Simulation summary

LDA predicts that Y3ScO6 (space group R3) ([0001] axis strained uniaxially by -1.6%) has a calculated E_gap of 4.39 eV.